Computed values

crystal	space group	case	functional	result
hafnium zirconium niobium nitride Hf2Zr3NbN6	P-62m, no. 189	-	SevenNet-l3i5 (machine-learned potential)	K_0 273 GPa
B3N2P	Imm2	-1% biaxial strain in the (100) plane	PET-MAD-S 1.6 (machine-learned potential)	cell volume per atom 8 Å³/atom
MnNi3Ga2 intermetallic	P-3m1, no. 164	-	GGA-PBEsol	elastic tensor component C13 97.43 GPa; elastic tensor component C33 332.1 GPa; elastic tensor component C44 47.47 GPa; largest on-site spin moment 3.271 μ_B; Poisson's ratio (Hill) 0.368; polycrystalline longitudinal elastic wave velocity v_l 5.301 km/s
Ta3Ru intermetallic	P4/mmm, no. 123	-	HSE	DOS near E_F (about ±0.2 eV) 0.267 states/eV per atom; mean Fermi velocity ⟨v_F⟩ 8.187 10⁵ m/s